First-principles data

When the third transition state in the aqueous cleavage of the Si-O bond of Si(OH)3-OH by H2PO4⁻ (3 further explicit waters, etchant at 1 mol/L, associative path; at this point: Si-O breaks) is calculated with B3LYP-D4/C-PCM, the Si–O(leaving group) distance is 2.218 Å and the magnitude of the imaginary wavenumber is 103 cm-1.
We ran PBEsol on HSE06 geometries on Sr incorporated on the Al sublattice in AlN (Q = 0, S = 1/2, point group ~Cs) and found that its total spin-up minus spin-down population of the Al atoms is 0.02 electrons, its total spin-up minus spin-down population of the N atoms is 0.93 electrons and its total spin-up minus spin-down population of the Sr atoms is 0.06 electrons.
We ran HSE06 on a pair made of substitutional Bi and substitutional S in Ge (at the measured lattice, charge 0, spin 1/2, about Cs symmetry, nucleus: Ge with 4 Ge at 2.45 Å, 6.15 Å from the atom with the most spin, mean of 2 alike) (remark: this charge is never the stable one; sensitive to the k-mesh; the isotropic part lacks core polarization) and found that its ⁷³Ge hyperfine principal value A<sub>1</sub> (ordered by increasing magnitude) is -14.2 MHz, its principal HFCC A(⁷³Ge), intermediate in magnitude is -14.5 MHz and its largest-magnitude principal value of the ⁷³Ge hyperfine tensor is -18.1 MHz.
We ran HSE06 on Zn incorporated on the Si sublattice in 4H-SiC (hexagonal Si site, spin moment 3 μB in charge state +1 and 2 μB in charge state 0) (remark: the spin is unsure) and found that its total mass-weighted distortion ΔQ (+1/0) is 0.91 amu^½ Å and its largest atom displacement on changing charge state, +1/0 is 0.08 Å.
When Cl on O's site in monoclinic ZrO2 (P21/c) (charge +1, at a 3-fold site of O, C1 symmetry, atom: the defect's Cl, with 3 Zr and 9 O as neighbours) is calculated with HSE06 at r²SCAN's lattice, the Einstein frequency along the stiffest axis (all other atoms fixed) is 439 cm-1.
When an O atom (bonded to 2 In and 1 Zn; 3.20 Å from the defect) at two interstitial H from a split H2 (charge 0; as one H on metal and a hydroxyl; the metals nearest to either H are Zn at 1.7 Å, In at 2.1 Å, In at 2.6 Å, In at 2.8 Å and In at 2.9 Å) in amorphous In-Zn-O with In:Zn = 2:1 is calculated with LAK on r²SCAN geometries (remark: such values missed their lab check; a learned potential made the glass), the ¹⁷O NMR quadrupolar coupling parameter C_Q is 5.00 MHz.
We ran r²SCAN ΔSCF on HSE06+D3(BJ) geometries on a Hf atom (bonded to 6 O at 1.97 to 2.29 Å; 3.3 Å from the defect's centre; 3.2 Å into the amorphous HfO2 from the interface) at an O vacancy with added F (charge +1; 0.5 Å into the amorphous HfO2 from the interface) in a stack of amorphous HfO2 on monolayer WSe2 (remark: atoms' shifts narrowly missed their lab check; one small model of the interface; includes a wider rearrangement of the stack; atoms move off their sites; the frozen core made Hf's shifts 21% too large in test molecules) and found that its defect-induced shift in the Hf 4f binding energy of the same atom is 0.05 eV.
We ran r²SCAN on HSE06 geometries on Pt on Si's site next to Zn on Si's site in diamond cubic Si (Fd-3m) (charge -1, spin 1/2, about Cs symmetry, nucleus: Pt with 3 Si at 2.32 to 2.34 Å and 1 Zn at 2.54 Å, part of the defect and with the most spin) (remark: transition-metal guests' couplings missed their lab check; sensitive to the k-mesh; rough, as it's sensitive to the k-mesh; the orbital term is left out, and may be large; in a test radical the isotropic part was over 25% off the all-electron value) and found that its axial component (A<sub>∥</sub> − A<sub>iso</sub>)/2 of the ¹⁹⁵Pt hyperfine tensor is 232 MHz.
When the reaction Ni(CH2CHCH2)2(g) + 3 [Al(CH3)2Cl]2(g) + 5/2 H2(g) → NiAl(s) + 2 Al(CH2CHCH2)(CH3)2(g) + 3 Al(CH3)Cl2(g) + 5 CH4(g) is calculated with ωB97M(2) with measured sublimation enthalpies and rev-vdW-DF2's formation energy of the solid (remark: the same calculation in ωB97M-V missed its lab check), the reaction enthalpy at 298 K is 0.66 eV.
When a free-standing (10-10) slab, 1.2 nm thick, of hexagonal NbSi<sub>2</sub> (P6<sub>2</sub>22) (17 atomic layers, symmetric Si termination, as-cut d<sub>12</sub> = 0.66 Å to the subsurface Si layer, T = 300 K, I ∥ [1-210]) is calculated with r2SCAN (remark: not checked against measurements), the ballistic Landauer conductance per unit width at μ − E<sub>F</sub> = -0.2 eV is 3.33 G₀/nm, the ballistic Landauer conductance per unit width at μ − E<sub>F</sub> = -0.1 eV is 3.67 G₀/nm, the ballistic Landauer conductance per unit width at μ − E<sub>F</sub> = +0.1 eV is 3.95 G₀/nm and the ballistic Landauer conductance per unit width at μ − E<sub>F</sub> = +0.2 eV is 3.94 G₀/nm.
When ZB ZnO containing 4.17% sodium and 4.17% boron (cation basis) (relaxed lattice parameters and positions (zero stress), one Zn<sub>44</sub>Na<sub>2</sub>B<sub>2</sub>O<sub>48</sub> SQS, no configurational averaging) is calculated with r²SCAN+rVV10, the effective CN of Zn is 3.9, the average bond length of Zn is 1.963 Å, the effective CN of B is 4.0, the average bond length of B is 1.516 Å, the effective CN of Na is 4.0 and the average bond length of Na is 2.165 Å.
When C on O's site next to N on O's site in alpha-quartz SiO2 (P3221) (in its lowest form at each charge) is calculated with HSE06 (remark: the supercell may bias an open shell's anisotropy; depends on the cell's size; not checked against measurements), the ε(+1/0) − E<sub>VBM</sub> at ΔV/V = -1.5% (hydrostatic) is 3.444 eV, the ε(+1/0) − E<sub>VBM</sub> at ΔV/V = +1.5% (hydrostatic) is 3.396 eV, the ε(+1/0) − E<sub>VBM</sub> at -2% biaxial (001) strain is 3.498 eV, the ε(+1/0) − E<sub>VBM</sub> at +2% biaxial (001) strain is 3.357 eV, the (+1/0) charge transition level above the VBM at -1% strain under uniaxial stress along [100], most favorable defect orientation is 3.435 eV and the (+1/0) charge transition level above the VBM at +1% strain under uniaxial stress along [100], most favorable defect orientation is 3.386 eV.
We ran ωB97X-D3(BJ) on the reaction of SiF<sub>4</sub> with CH<sub>3</sub>SH to form SiF<sub>3</sub>SCH<sub>3</sub> and HF in the gas phase and found that its entropy of reaction at 298 K and 1 bar is -0.6 J/(mol K) and its zero-point energy correction to the reaction enthalpy is -0.8 kJ mol⁻¹.
We ran G0W0@ωB97X-D3(BJ)//ωB97X-D3(BJ) on gaseous Ni(NMe2)2 (name: bis(dimethylamido)nickel) (remark: not checked against measurements; a ground state's spin is unsure) and found that its electron binding energy of occupied level 13, numbered downward from the highest with degenerate levels taken together is 12.2 eV, its electron binding energy of occupied level 14, numbered downward from the highest with degenerate levels taken together is 12.9 eV, its electron binding energy of occupied level 15, numbered downward from the highest with degenerate levels taken together is 12.9 eV, its electron binding energy of occupied level 16, numbered downward from the highest with degenerate levels taken together is 12.9 eV, its electron binding energy of occupied level 17, numbered downward from the highest with degenerate levels taken together is 13.2 eV and its electron binding energy of occupied level 18, numbered downward from the highest with degenerate levels taken together is 13.5 eV.
We ran r²SCAN on HSE06 geometries on a pair made of Cu incorporated on the Zn sublattice and the Li interstitial in ZnO (charge +1, spin 1/2, about C1 symmetry, nucleus: Zn with 4 O at 1.90 to 2.03 Å and 1 Li at 2.42 Å, 3.49 Å from the atom with the most spin) and found that its ⁶⁷Zn quadrupolar coupling constant C<sub>Q</sub> is -17.5 MHz and its spin density integrated over the atom's Voronoi cell is 0.001 electrons.
We ran RPBE//rev-vdW-DF2 on the surface reaction NiCl<sub>2</sub>* + H* → NiCl* + HCl* on the Al-terminated Ni<sub>2</sub>Al<sub>3</sub>(10-11) surface (remark: the saddle is only one stage's, and another may be higher; DFT didn't follow the whole path) and found that its barrier height from the separately adsorbed reactants is 1.93 eV.
When Be segregated at the Σ5 (310)[001] symmetric tilt grain boundary in fcc Cu (Γ = 1/0.81 atoms/nm²) is calculated with RPBE (remark: only its sign in r2SCAN was checked against measurements), the ΔW<sub>sep</sub> per solute atom (Rice-Wang), as-cleaved solute site, negative for embrittlement is 0.63 eV.
When an O atom (bonded to 2 In and 2 Ga; 3.41 Å from the defect) at interstitial H (charge +1; as a hydroxyl; nearest metals Ga at 2.5 Å, In at 2.6 Å, Ga at 2.6 Å, In at 2.7 Å and In at 2.9 Å) in amorphous In-Ga-O with In:Ga = 1:2 is calculated with LAK on r²SCAN geometries (remark: such values missed their lab check; a learned potential made the glass), the ¹⁷O NMR quadrupolar coupling parameter C_Q is 1.07 MHz.
When the aqueous cleavage of the Si-Si bond of Si(SiH3)2F-SiH3 (a cluster model of silicon) by water (helped by NH3) (3 further explicit waters, etchant at 1 mol/L, associative path) is calculated with PBE0-D3(BJ)/SMD//B3LYP-D4 (remark: this method missed its lab check), the Gibbs free energy of association of the separated reactants into the reactant complex at 25 °C is 23.4 kJ mol⁻¹, the Gibbs free energy of the first transition state (Si-O bond formation and H transfer) relative to the separated reactants at 25 °C is 27.3 kJ mol⁻¹, the Gibbs free energy at 25 °C of adduct intermediate Int1 referenced to the infinitely separated reactants is 24.5 kJ mol⁻¹, the ΔG‡ of TS2 (Si–Si scission, 25 °C) measured from the separated reactants is 47.6 kJ mol⁻¹, the Gibbs free energy of the second intermediate (bond cleaved, new group on the central atom) relative to the separated reactants at 25 °C is 48.6 kJ mol⁻¹ and the relative Gibbs energy of the post-reaction complex (25 °C, separated reactants as zero) is -68.2 kJ mol⁻¹.
When an O vacancy with added 2 H near the interface of monoclinic HfO2(001) on amorphous SiO2 (0.2 Å into the monoclinic HfO2 from interface 1) is calculated with HISS (remark: one site in one model; the defect moves or rebonds away from this site; the passivant doesn't stay bonded at the defect; not checked against measurements), the passivation reaction energy (negative if exothermic) exchanging atoms with H2 molecules (Fermi level at mid-gap of monoclinic HfO2) is -0.18 eV.
When the Al interstitial in zincblende BP (net charge +2, 1 unpaired e⁻, 1E20 defects/cc, free-carrier scattering omitted) is calculated with HSE06 (partly with r²SCAN force constants) + T-matrix and Boltzmann transport (remark: the same calculation in r2SCAN missed its lab check on dopants that give free carriers; leaves out scattering by the defect's spin or reorientation; from a small supercell, whose images affect the defect strongly; the force constants are rough), the k<sub>L</sub> (T = 300 K, boundary scattering length 20 nm) is 26.0 W/(m·K), the k<sub>L</sub> (T = 300 K, boundary scattering length 100 nm) is 57.7 W/(m·K) and the k<sub>L</sub> (T = 300 K, boundary scattering length 1000 nm) is 118 W/(m·K).
We ran r²SCAN on HSE06 geometries on La on Hf's site next to Ti on Hf's site in HfZrO4 (Pc) (polar orthorhombic phase, Hf and Zr in alternate (001) planes, charge 0, spin 1/2, about C1 symmetry, nucleus: Ti with 7 O at 1.86 to 2.40 Å, part of the defect, 2.16 Å from the atom with the most spin) (remark: a lower, rearranged state exists) and found that its spin density integrated over the atom's Voronoi cell is -0.030 electrons.
We ran RPBE//rev-vdW-DF2 on the reaction TiCpCl3(g) + SiCl4(g) + 4 H2(g) → TiSi(s) + CpH(g) + 7 HCl(g) (remark: this method missed its lab check, putting depositions too far uphill) and found that its ZPE-uncorrected reaction energy (electronic energies only) is 5.67 eV, its Δ<sub>r</sub>G at 200 °C, p<sub>i</sub> = 1 bar for every gas is 4.15 eV, its Δ<sub>r</sub>G at 300 °C, p<sub>i</sub> = 1 bar for every gas is 3.83 eV and its Δ<sub>r</sub>G at 400 °C, p<sub>i</sub> = 1 bar for every gas is 3.51 eV.
We ran a collision-limit estimate on CCSD(T)//PBE0-D3(BJ) on the gas-phase reaction VCl3(NH2) → VCl3 + NH2 (remark: not checked against measurements; the program warned about an electronic state) and found that its log10 of an upper bound on the high-pressure rate constant in s⁻¹ at 200 °C is -14.7, its log10 of an upper bound on the high-pressure rate constant in s⁻¹ at 300 °C is -9.1 and its log10 of an upper bound on the high-pressure rate constant in s⁻¹ at 400 °C is -5.1.